Computed values

Crystal, Symmetry, System, Functional, Remark, Result
MoS₂, -, "recoiling S atom, 2H polytype, bonded to 3 Mo, 150-atom cell at 0 K, at r2SCAN+rVV10's lattice, kicked along [-1 0.04 0.96 0.42], 4° from pointing at a bonded neighbour, on a line that passes 0.2 Å from the Mo atom 2.4 Å ahead", r2SCAN molecular dynamics, not checked against measurements, "threshold displacement energy (for any lasting damage) 23.7 eV; threshold displacement energy (for a Frenkel pair, not necessarily of the struck atom) 23.7 eV"
WS₂, -, "recoiling W atom, 2H polytype, bonded to 6 S, 150-atom cell at 0 K, at r2SCAN+rVV10's lattice, kicked about 3° off [10-10], 65° from pointing at a bonded neighbour, on a line that passes 1.4 Å from the W atom 2.8 Å ahead", r2SCAN molecular dynamics, "not checked against measurements; the damage lies in a narrow window, as a stronger kick left none", threshold displacement energy (for any lasting damage) 34.2 eV
InP, F4̄3m, "recoiling In atom, bonded to 4 P, 144-atom cell at 0 K, kicked along [-1 -0.72 0.65], 11° from pointing at a bonded neighbour, on a line that passes 0.5 Å from the P atom 2.5 Å ahead", r2SCAN molecular dynamics, not checked against measurements, "threshold displacement energy (for any lasting damage) 16.4 eV; threshold displacement energy (for a Frenkel pair, not necessarily of the struck atom) 16.4 eV"
BN, F-43m, "recoiling N atom, bonded to 4 B, 184-atom cell at 0 K, kicked along [-0.08 -1 -0.75], 33° from pointing at a bonded neighbour, on a line that passes 0.4 Å from the N atom 2.5 Å ahead", r2SCAN molecular dynamics, not checked against measurements, "threshold displacement energy (for any lasting damage) 31.1 eV; threshold displacement energy (for a Frenkel pair, not necessarily of the struck atom) 31.1 eV"
ordered In₀.₅Ga₀.₅As, -, "recoiling Ga atom, CuAu-ordered zinc blende structure, bonded to 4 As, 144-atom cell at 0 K, kicked along [0.33 -1 -0.5], 25° from pointing at a bonded neighbour, on a line that passes 1.0 Å from the As atom 2.3 Å ahead", r2SCAN molecular dynamics, "not checked against measurements; the damage lies in a narrow window, as a stronger kick left none", "threshold displacement energy (for any lasting damage) 11.4 eV; threshold displacement energy (for a Frenkel pair, not necessarily of the struck atom) 23.7 eV"
GaP, F4̄3m, "recoiling P atom, bonded to 4 Ga, 144-atom cell at 0 K, kicked along [0.17 -1 0.01], 48° from pointing at a bonded neighbour, on a line that passes 1.6 Å from the Ga atom 4.2 Å ahead", r2SCAN molecular dynamics, not checked against measurements, "threshold displacement energy (for any lasting damage) 16.4 eV; threshold displacement energy (for a Frenkel pair, not necessarily of the struck atom) 16.4 eV"
ordered Si₀.₅Ge₀.₅, F4̄3m, "recoiling Si atom, bonded to 4 Ge, 144-atom cell at 0 K, kicked along [-1 0.15 0.55], 46° from pointing at a bonded neighbour, on a line that passes 1.1 Å from the Ge atom 4.5 Å ahead", r2SCAN molecular dynamics, "not checked against measurements; may depend on the cell's size, as an interstitial ended nearer an image of its vacancy; the damage lies in a narrow window, as a stronger kick left none", "threshold displacement energy (for any lasting damage) 28.4 eV; threshold displacement energy (for a Frenkel pair, not necessarily of the struck atom) 59.0 eV"
AlF₃, -, "recoiling Al atom, α-AlF3 structure, bonded to 6 F, 176-atom cell at 0 K, kicked along [0.3 0.7 -1 0.59], 9° from pointing at a bonded neighbour, on a line that passes 0.3 Å from the F atom 1.8 Å ahead", r2SCAN molecular dynamics, not checked against measurements, "threshold displacement energy (for any lasting damage) 64.5 eV; threshold displacement energy (for a Frenkel pair, not necessarily of the struck atom) 64.5 eV"
HfO₂, -, "recoiling Hf atom, monoclinic baddeleyite structure, axes a < b < c, β = 99°, bonded to 7 O, 192-atom cell at 0 K, kicked along [-0.6 -0.44 1], 25° from pointing at a bonded neighbour, on a line that passes 0.9 Å from the O atom 2.0 Å ahead", r2SCAN molecular dynamics, "this method missed its lab check in oxides; may be off, as a trajectory didn't conserve energy well; the damage lies in a narrow window, as a stronger kick left none", threshold displacement energy (for any lasting damage) 16.4 eV